Formula, System, Theory, Remark, "Energy change from the bare film (per pair of charges put on the faces, taking up HF, negative if favorable) [eV]"
unsupported 6-cation-layer (001) slab cleaved from ferroelectric o-Hf0.5Zr0.5O2 (Pca21), "polarization along c, alternating Hf and Zr planes, 1 F⁻ adsorbed on the positive surface and as many H⁺ on the negative surface per 26 Å² cell", one-shot HSE06 on r2SCAN+rVV10 orbitals and geometries, "not checked against measurements; rough, as the bare film leaves this phase", -0.636